DFT results

Crystal & System & Theory & Result \\
\hline
transition state of the gas-phase protolysis Ti(N(CH3)2)4 + NH3 → Ti(N(CH3)2)3(NH2) + HN(CH3)2 & singlet path & ωB97X-D3(BJ) & magnitude of the imaginary frequency 1274 cm-1; total Hirshfeld charge on the first reactant's atoms 0.03 e \\
wurtzite AlN with 4.17% Li and 4.17% V on the cation sublattice & stress-free, one quasi-random Al44Li2V2N48 cell & r²SCAN+rVV10 & effective coordination number of Al 3.9; mean bond length of Al 1.886 Å; effective coordination number of Li 3.9; mean bond length of Li 2.030 Å; effective coordination number of V 3.9; mean bond length of V 1.821 Å \\